Task: estimate the vdW-DF-C09 result for Nb2AsP in Imm2, orthorhombic (+1.6% biaxial strain in the (001) plane) (remark: doubtful).
Answer: D(E) averaged from about 0.2 eV below to about 0.2 eV above E_F 0.180 states/eV per atom and avg. Fermi velocity v_F 3.170 10⁵ m/s

Q: What does DFT (PBEsol) give for Co3PtSiS2 in R-3m, rhombohedral (at 20 GPa)?
A: The a is 4.740 Å, the lattice parameter c is 12.69 Å, the ρ is 9.362 g/cm^3, the mean nearest-neighbour (NN) spacing is 2.221 Å, the shortest Co–neighbor distance in the first coordination shell is 2.131 Å and the maximum distance from Co to its first-shell neighbors is 2.131 Å.